Simulation summary

PBE run on tetragonal AlSc2N3 (I4/mmm, no. 139), Se on the N site (next to 1 Al and 5 Sc), dopant: Se, 16.7% finished: average distance from the impurity site to the 6 nearest atoms = 2.753 angstrom, relative change in volume per atom = 33.91 %
LDA run on orthorhombic PtSi (Pnma), (100) surface, 13.9 Å film finished: N(E) within ~0.2 eV of EF = 0.293 states/eV per atom